Task: estimate the rev-vdW-DF2 result for W2SeTe3 [P-6m2] (remark: doubtful).
Answer: directionally averaged hole effective mass (harmonic mean) 0.708 m0

Task: estimate the PET-OMat-S (machine-learned potential) result for AlTlPAs [Pmm2].
Answer: E_f -0.2 eV per atom

Task: estimate the WC result for NiPd [R-3m] (+2% biaxial strain in the (0001) plane).
Answer: DOS within ~0.2 eV of EF 1.568 states/eV per atom, Fermi-surface average of vF 2.883 10⁵ m/s, spin polarisation near the Fermi level -79.43 %, highest spin magnetic moment among all atomic sites 0.826 Bohr magnetons, strain energy Es 12.63 meV/atom and mean in-plane stress (negative in compression) 7.362 GPa

Q: What does DFT-PBEsol give for Ge7Si [Pmm2] (+3% biaxial strain in the (100) plane, other dimensions held) (remark: without LO-TO splitting)?
A: The ω_max(Γ) is 360 cm-1.

Task: estimate the DFT-PBE result for InAgAsCl [I212121] (+2% biaxial strain in the (001) plane).
Answer: strain energy Es 3.061 meV/atom and mean in-plane stress (negative in compression) 0.876 GPa

Task: estimate the DFT-HSE06 result for moissanite-6H (SiC) (+1.6% biaxial strain in the (0001) plane).
Answer: calculated Eg 2.9 eV
In experiments on unstrained SiC (6H, P63mc), the band gap is 2.86 eV (300 K).

Task: estimate the PET-MAD-S 1.6 (machine-learned potential) result for Al2GaAs3 [Cmcm] (at 2 GPa).
Answer: V/N 21 Å3/atom

Q: What does PBEsol+SOC give for BiNbI [P3m1]?
A: The DOS within ~0.2 eV of EF is 1.009 states/eV per atom and the Fermi-surface average of vF is 2.621 10⁵ m/s.

Task: estimate the DFT-PBE result for LuCeMgGe2 [Cmmm].
Answer: DOS within ~0.2 eV of EF 1.328 states/eV per atom, spin polarisation near the Fermi level 64.80 % and highest spin magnetic moment among all atomic sites 0.472 Bohr magnetons

Task: estimate the DFT-PBE result for Zn2CdMgTe4 [Pm].
Answer: V/N 32 Å3/atom

Task: estimate the DFT-PBEsol result for Ru3W [Pm-3m] (on the lattice of NbRu3).
Answer: elastic stiffness coefficient c44 228.6 GPa, Hill-averaged Poisson ratio 0.260, longitudinal wave velocity of the polycrystalline aggregate 6.156 km/s, vt (polycrystal) 3.508 km/s and Debye temperature derived from elastic moduli 478.6 K

Q: What does DFT-PBE give for TaTiBa2O6 [P4/mmm]?
A: The E_f is -3.1 eV per atom.

Q: What does SevenNet-l3i5+D3(BJ) (machine-learned potential) give for NbTaY6O14 [C2/m]?
A: The softest optical mode frequency at q = 0 (negative if unstable) is -77.55 cm-1.

Q: What does DFT-PBEsol give for Zr4Nd3LaO14 [R-3m] (-3% biaxial strain in the (11-20) plane) (remark: doubtful: the reference from which the result counts may be unsound)?
A: The strain energy Es is 11.31 meV/atom.

Q: What does DFT-PBEsol give for double perovskite ScNaCs2Cl6?
A: The modulus of rigidity (Hill average) is 12.92 GPa, the Young's modulus (Voigt–Reuss–Hill average) is 32.60 GPa, the elastic stiffness coefficient c11 is 45.11 GPa, the elastic stiffness coefficient c12 is 11.63 GPa and the elastic stiffness coefficient c44 is 10.85 GPa.

Task: estimate the optB86b-vdW result for zinc-blende SiGe [F-43m].
Answer: calculated Eg 0.6 eV
In experiments on Si0.5Ge0.5 (alloy, amorphous), the optical gap is 1.45 eV (film, hydrogenated a-Si,Ge:H, about 50 at.% Ge, glow discharge, Tauc plot).

Task: estimate the DFT-PBEsol result for VTaSe5 [I4mm].
Answer: lattice parameter a 6.584 Å, length of lattice vector c 11.70 Å, calculated density 4.103 g/cm3, average nearest-neighbor distance 2.335 Å, shortest bond length from Ta to its first coordination sphere 2.358 Å and longest Ta bond length in the first coordination shell 2.456 Å

Q: What does DFT-PBEsol give for CdRhPtBi [F-43m]?
A: The calculated density is 14.18 g/cm3, the average nearest-neighbor distance is 2.867 Å, the lattice parameter a is 6.620 Å and the avg. NN distance at the Cd site (8 neighbors) is 2.867 Å.

Task: estimate the DFT-PBE result for SnCdF6 [R-3] (+3% biaxial strain in the (0001) plane).
Answer: strain energy Es 1.290 meV/atom and mean in-plane stress (negative in compression) 0.407 GPa

Q: What does DFT-r2SCAN give for Bi2InTl [P4/mmm]?
A: The calculated Eg is 0.0 eV.

Q: What does DFT-PBE give for Au8Sb3As [P4mm]?
A: The DOS within ~0.4 eV of EF is 0.420 states/eV per atom.

Task: estimate the DFT-PBEsol result for ZnTiO3 [Imma].
Answer: E_f -2.4 eV per atom
In the lab, ZnTiO3 (R-3) shows a formation enthalpy of -309.1 kcal/mol (298 K).

Task: estimate the rev-vdW-DF2 result for WMoSeTe3 [P3m1] (+2.25% shear strain between [11-20] and [1-100]).
Answer: average nearest-neighbor distance 2.666 Å, shortest bond length from Mo to its first coordination sphere 2.712 Å and longest Mo bond length in the first coordination shell 2.729 Å

Task: estimate the PBE+D3 result for Na2SeO [P31m].
Answer: calculated Eg 0.6 eV